Simulation summary

compound; symmetry; case; functional; remark; result
trigonal TlPt2S3; No. 164; holes; r2SCAN+SOC; The undoped crystal's own electrons and holes change the coefficient by 10 μV/K or more up to 10¹⁹ per cm³ at 900 K, and the second set's often at heavier doping and lower temperature too. Those values hang on the gap, and on giving electrons and holes the same relaxation time. r2SCAN usually makes a gap too narrow. HSE06 gives these bands a gap of 1.51 eV; "thermopower at 900 K for a doping level of 1e+18 cm⁻³ 227 μV K⁻¹; thermopower at 900 K for a doping level of 1e+19 cm⁻³ 531 μV K⁻¹; thermopower at 900 K for a doping level of 1e+20 cm⁻³ 347 μV K⁻¹; thermopower at 900 K for a doping level of 1e+21 cm⁻³ 155 μV K⁻¹"
orthorhombic Sr3In4Pb; No. 63; -; r2SCAN+SOC; The undoped crystal's own electrons and holes change the coefficient by 10 μV/K or more up to 10²⁰ per cm³ at 300 K, up to 10²¹ at 600 K and up to 10²¹ at 900 K, and the second set's often at heavier doping and lower temperature too. Those values hang on the overlap, and on giving electrons and holes the same relaxation time. r2SCAN can close a real gap. HSE06 gives these bands no gap; "S (undoped, τ ∝ 1/DOS, 300 K) 31 μV K⁻¹; S (undoped, τ ∝ 1/DOS, 600 K) 39 μV K⁻¹; S (undoped, τ ∝ 1/DOS, 900 K) 39 μV K⁻¹"
rhombohedral KPd2O3; No. 166; 600 K; r²SCAN; -; "lattice thermal conductivity 4.1 W/(m·K); monoisotopic lattice thermal conductivity 4.1 W/(m·K); κph with boundary scattering for 100 nm grains 3.3 W/(m·K); lattice thermal diffusivity αL 1.7 mm²/s; CV 2.34 MJ/(m³ K); heat-capacity-weighted phonon–phonon linewidth in per cent of frequency 2.1"
monoclinic Sn5Se4; No. 14; 300 K; r2SCAN+rVV10; -; "lattice thermal conductivity 0.55 W/(m·K); monoisotopic lattice thermal conductivity 0.55 W/(m·K); κph with boundary scattering for 100 nm grains 0.48 W/(m·K); lattice thermal diffusivity αL 0.39 mm²/s; CV 1.40 MJ/(m³ K); heat-capacity-weighted phonon–phonon linewidth in per cent of frequency 5.0"